Simulation summary

amorphous In-Zn oxide (In:Zn = 1:3), O atom (bonded to 1 In and 3 Zn; 3.27 Å from the defect) at an O vacancy with one H 3.5 Å away (charge -1; as H on metal; the missing O was bonded to 1 In and 3 Zn; the metals nearest to the vacant site are Zn at 1.5 Å, Zn at 2.0 Å, Zn at 2.1 Å, In at 2.1 Å and In at 3.5 Å)
functional: DFT-r2SCAN
remark: not checked against measurements; a learned potential made the glass; it may ionize in a larger cell; metals trap two of the electrons, and in HSE06 such forms are almost never as stable as charge +1; without the cell's charged background, about 0.2 eV higher per unit of positive charge; with the core hole its sign may differ
initial-state O 1s core-level shift (CLS) from the mean O binding energy in the defect-free film: -0.38 eV
initial-state O 1s core-level binding energy shift relative to the same atom in the defect-free structure: 0.15 eV

aluminum atom replacing sulfur in a free-standing 1T-HfS₂ monolayer
functional: dielectric-dependent range-separated hybrid r2SCAN
remark: such values missed their lab check
(2+/1+) thermodynamic transition level above the valence band edge: 1.95 eV
(2+/1+) thermodynamic transition level below the conduction band edge: 1.11 eV
vacuum-referenced (+2/+1) charge transition level: -5.55 eV

AlI surface species on a NiAl(100) slab with aluminum termination
functional: detailed balance with unit sticking on optB88-vdW//rev-vdW-DF2
remark: the same calculation in rev-vdW-DF2 missed its lab check on binding energies
lg(k_des/s⁻¹) at T = 200 °C: -12.2
lg(k_des/s⁻¹) at T = 300 °C: -7.3
lg(k_des/s⁻¹) at T = 400 °C: -3.8

reaction MoH2Cp2* → MoH2(cyclo[CCHCHCHCH])(Cp)* + H* on Si-terminated tetragonal MoSi2(112) precovered with 3.6 N(CH3)2 per nm², surface cell area 1.65 nm²
functional: harmonic transition-state theory on RPBE//rev-vdW-DF2
remark: may be too fast, as any rise to the separated fragments isn't counted; the reactant is unbound in this method, so this means little
log10(k_1/s⁻¹), forward step, T = 200 °C: -6.9
log10(k_1/s⁻¹), forward step, T = 300 °C: -3.7
log10(k_1/s⁻¹), forward step, T = 400 °C: -1.4

WBr₅* on Si-terminated tetragonal WSi₂(112) with Br* preadsorbed at 5.6 nm⁻², surface cell area 1.24 nm²
functional: RPBE//rev-vdW-DF2
remark: the same calculation in rev-vdW-DF2 missed its lab check on clean surfaces; the surface itself rearranges; the layer rearranges into a higher form than its reference, and a lower one may exist; the layer has a lower arrangement that the search missed
energy of adsorption (negative = exothermic): 1.25 eV

the aqueous cleavage of the Hf-O bond of Hf(OH)3-OHf(OH)3 (a cluster model of HfO2) by HF with H3O⁺, 3 further explicit waters, etchant at 1 mol/L, its parts already together, an alternative to the lowest path found, a path on which the metal first binds the new group
functional: ωB97M-V/C-PCM//B3LYP-D4
remark: this method missed its lab check; the metal has fewer neighbors than in many solids, so may react far more easily than its film; the metal may hold too few waters; ωB97M-V's barriers on metals are below measured ones; forms with a further bridge, which can be much lower, were left out
activation free energy at 25 °C (largest rise from the reactants or any earlier minimum): 49.6 kJ mol⁻¹

organosilicate glass (SiCOH) with one methyl group to three Si (modelled as Si30C10O55H30), reaction Si-O + CH3OH → Si-OCH3 + H-O of one molecule with one Si-O bond, at one 1.64 Å bond picked as typical, with the attacked Si bonded to 3 O and 1 C, and the leaving O to 2 Si at an angle of 132° to the bond
functional: r2SCAN on r2SCAN+rVV10 geometries
remark: barely checked against measurements; the glass is a bond-switching model; probably about 0.2 eV too low, to judge by coupled cluster on molecules
TS energy (relative to the isolated molecule and bare glass): 1.49 eV
transition-state energy above the molecule's lowest state beside the bond: 1.70 eV

GaAlAs2 (P-4m2) with Se on 6.25% of the As sites (1.4×10²¹ cm⁻³), ordered alloy, periodic array of neutral dopants, at the undoped r2SCAN lattice, no spin-orbit coupling
functional: TASK on r2SCAN geometries
remark: not checked against measurements; the sampled k-points may miss some valleys
Fermi level position above the CBM (pristine host, same electron density, compensating jellium): 0.587 eV

V_As near the Al₂O₃/GaAs(001) interface (Ga-terminated GaAs), depth 1.7 Å in GaAs from interface 1, upper cation-terminated GaAs(001)/Al₂O₃ interface
functional: HISS
remark: one site in one model; a metastable level in HSE06; the defect moves or rebonds away from this site; includes a wider rearrangement of the stack; the same calculation in HSE06 missed its lab check
Fermi level position above the GaAs VBM where the stable charge state changes between 0 and -1: 1.13 eV

Al₃Sc(111)/SiO₂(0001) coincidence interface (α-quartz, O-terminated), Ru on Sc site, solute replacing Sc, d = 1.3 Å from the interface plane, solute density 1/0.87 nm⁻², coincidence cell 3:4, twist 30°, ε(SiO₂) = 1.7%, 1.7%
functional: DFT-r2SCAN
remark: not checked against measurements; an idealized interface, with no sites tried inside the SiO2; the partner has distorted; a lower structure may exist; the solute relaxes over 1 Å off that site
segregation energy from substitutional solution in the Al₃Sc bulk (negative when the solute is bound): 0.22 eV

Sc substituting for one Rh atom at a depth of 2.3 Å in Al/Rh-terminated RhAl(110)
functional: BEEF-vdW on rescaled rev-vdW-DF2 geometries
remark: the same calculation in rev-vdW-DF2 missed its lab check on pure metals
substitutional formation energy E_form (Sc supplied by solid scandium, Rh removed to solid rhodium): 1.40 eV
energy of segregation from the corresponding site 4.3 Å deep to this site (negative if favorable): -0.90 eV

initially clean Mo(100) surface with Cl at a coverage of 2.5 × 10¹⁴ cm⁻², recoil ejection of MoCl from the surface, outward-normal kick to the whole MoCl group incl. shared ligands, 9 Mo-Mo and 1 Cl-Mo bonds to the surface, Mo 2.12 Å below the highest atom, 0.79 nm² cell, 0 K, single trajectory at 8.093 eV recoil
functional: r2SCAN molecular dynamics
MoCl displacement along the outward normal at t = 177.6 fs: 3.53 Å
MoCl displacement along the outward normal at t = 226.72 fs: 4.00 Å

a free-standing (110) film of 4 cation layers cut from rutile (P42/mnm) SnO2, 2×1 cell, with 2 HF taken up on each face per 43 Å² cell
functional: one-shot HSE06 on r2SCAN+rVV10 orbitals and geometries
remark: not checked against measurements; sensitive to the arrangement of H; the k-mesh can miss a band edge
χ (bulk CBM, two-surface average): 6.53 eV

single In atom adsorbed on monolayer hexagonal BN
functional: DFT-PBEsol
remark: the same calculation in r2SCAN+rVV10 missed its lab check on barriers
minimum activation energy for surface diffusion by hopping: 0.015 eV

oxidative attack of HO₂⁻ on the Si–Si bond of the SiH(SiH₃)₂–SiH₃ cluster model of Si in water, stepwise oxidation mechanism, 2 additional explicit waters, etchant concentration 1 mol/L
functional: B3LYP-D4/C-PCM
remark: this method missed its lab check
increase in Gibbs energy at 25 °C across the pair of points setting the barrier in ωB97M-V: 60.6 kJ mol⁻¹

reaction Ti(CH3)2Cp2* → Ti(CH3)2(Cp)* + (Cp)* on Si-terminated C54-TiSi2(111) precovered with 5.5 I per nm², surface cell area 1.82 nm²
functional: r2SCAN+rVV10//rev-vdW-DF2
remark: the same calculation in rev-vdW-DF2 missed its lab check on clean surfaces' barriers; the surface itself rearranges; DFT didn't follow the whole path
barrier height from the adsorbed reactant to the transition state: 1.38 eV